Calculated properties

HfZrTaSe6, neutral Se vacancy (next to 2 Ta and 1 Zr) in a sheet, 27-atom cell, from the pure elements | DFT (PBEsol) | energy of formation: 2.37 eV
PtCoFe6 [R-3m], neutral Fe-on-Pt antisite, 32-atom cell, from the pure elements | DFT (PBEsol) | energy of formation: 0.18 eV
alpha-Zr [P63/mmc], neutral N in an interstitial position (N_i), 36-atom cell, chemical potentials of the pure elements | DFT-LDA (remark: doubtful: it includes the strain energy of another functional's geometry) | energy of formation: -4.84 eV
Ga2Sr [P6/mmm], neutral O in an interstitial position (O_i), 24-atom supercell, Sr-rich conditions | DFT (PBEsol) | energy of formation: -3.31 eV
ordered Hf0.5Ti0.5N [P4/mmm], neutral vacant N site (VN) (next to 4 Hf and 2 Ti), 32-atom cell, chemical potentials of the pure elements | r2SCAN meta-GGA | energy of formation: 3.86 eV
CdSSeZn [P3m1], neutral vacant Cd site (VCd), 36-atom cell, chemical potentials of the pure elements | DFT (PBEsol) | energy of formation: 3.55 eV
Ge3Si2Sn [P3m1], neutral H in an interstitial position (H_i), 48-atom cell, chemical potentials of the pure elements | vdW-DF-cx (remark: doubtful: it includes the strain energy of another functional's geometry) | energy of formation: 0.85 eV
Cd5ZnS2Se4 [P3m1], neutral Se-on-S antisite (site 1 of 2), 36-atom cell, from the pure elements | DFT (PBEsol) | energy of formation: 0.13 eV
GeSi15 [Cm], neutral Si vacancy (site 3 of 15), 48-atom cell, Si-rich | DFT (PBEsol) (remark: doubtful) | energy of formation: 3.59 eV
MnS [R-3m], neutral vacant S site (VS), 28-atom supercell, S-rich conditions | DFT (PBEsol) | energy of formation: 3.02 eV
AsGa2N [P3m1], neutral vacant Ga site (VGa) (4-fold site), 36-atom cell, chemical potentials of the pure elements | r2SCAN meta-GGA | energy of formation: 1.11 eV
wurtzite SeZn, neutral vacant Zn site (VZn), biaxially strained by +2% in the (0001) plane, supercell of 36 atoms, selenium-rich | PET-OMat-S (machine-learned potential) | energy of formation: 1.61 eV
ordered In0.75Ga0.25As [P-43m], neutral vacant As site (VAs), 32-atom cell, chemical potentials of the pure elements | DFT (PBE) | energy of formation: 2.39 eV
NbS2Se2W [P-6m2], neutral vacant S site (VS), 24-atom cell, chemical potentials of the pure elements | PET-OMat-S (machine-learned potential) (remark: doubtful: it includes the strain energy of another functional's geometry) | energy of formation: 2.56 eV
HfTaNb4N6 [Pm], neutral N vacancy (next to 5 Nb and 1 Ta), 24-atom cell, from the pure elements | PET-MAD-S 1.6 (machine-learned potential) | energy of formation: 1.96 eV
tetragonal BaO3Ti, neutral Ti antisite on the Ba site (TiBa), 40-atom cell, chemical potentials of the pure elements | DFT (PBE) | energy of formation: 2.29 eV
MoNTi [P3m1], neutral vacant Ti site (VTi), 27-atom cell, chemical potentials of the pure elements | r2SCAN meta-GGA | energy of formation: 3.58 eV
Mg2SnSiN4 [I-4], neutral Si-on-Sn antisite, 40-atom cell, from the pure elements | PBE+D3(BJ) (remark: doubtful: the cell isn't fully relaxed) | energy of formation: -3.10 eV
BeBr2 [P3121], neutral native Br interstitial (Br_i), 27-atom supercell, Be-rich conditions | DFT-LDA (remark: doubtful: it includes the strain energy of another functional's geometry) | energy of formation: 2.33 eV
FTeY [R-3m], neutral vacant Y site (VY) (next to 6 Te), 24-atom cell, chemical potentials of the pure elements | DFT (PBE) (remark: doubtful: it includes the strain energy of another functional's geometry) | energy of formation: 4.96 eV
InN4Sc2Y [I-4m2], neutral Sc antisite on the In site (ScIn), 32-atom cell, chemical potentials of the pure elements | LAK (remark: doubtful: it includes the strain energy of another functional's geometry) | energy of formation: -4.43 eV
AuSn4 [C2/c], neutral O interstitial, 30-atom cell, Au-rich | r2SCAN meta-GGA | energy of formation: -1.97 eV
Cl3Zr [P63/mcm], neutral vacant Cl site (VCl), 24-atom supercell, Cl-rich conditions | rev-vdW-DF2 | energy of formation: 4.35 eV
rock-salt HfN [Fm-3m], neutral vacant N site (VN), 32-atom supercell, Hf-rich conditions | MACE-MPA-0 (machine-learned potential) | energy of formation: -0.48 eV
WMoSTe3 [P3m1], neutral Te vacancy (site 3 of 3), 24-atom cell, from the pure elements | DFT-LDA (remark: doubtful: it includes the strain energy of another functional's geometry) | energy of formation: 3.29 eV
C5Nb2Ta2Ti [Cm], neutral vacant Nb site (VNb) (site 2 of 2), 30-atom cell, chemical potentials of the pure elements | PET-OMat-S (machine-learned potential) | energy of formation: 4.21 eV
Ni3PtSi4 [Pm], neutral Pt antisite on the Ni site (PtNi) (site 3 of 3), 32-atom cell, chemical potentials of the pure elements | MACE-MPA-0 (machine-learned potential) | energy of formation: -0.18 eV
PbSb2O6-type O6Sb2Sr, neutral vacant O site (VO), 27-atom cell, chemical potentials of the pure elements | RPBE (remark: doubtful: it includes the strain energy of another functional's geometry) | energy of formation: 2.94 eV
NbMoB4 [P6/mmm], neutral Nb vacancy, 24-atom cell, from the pure elements | DFT (PBEsol) | energy of formation: 2.24 eV
Al6LaY [P-6m2], neutral vacant Al site (VAl) (site 1 of 2), 48-atom cell, chemical potentials of the pure elements | DFT (PBEsol) | energy of formation: 1.68 eV
Cu3Se2 [Cm], neutral O in an interstitial position (O_i), 30-atom supercell, Cu-rich conditions | MACE-MPA-0 (machine-learned potential) | energy of formation: -0.22 eV
calcite CaCO3 [R-3c], neutral Ca vacancy, 40-atom cell, from the pure elements | DFT-LDA (remark: doubtful: it includes the strain energy of another functional's geometry) | energy of formation: 10.54 eV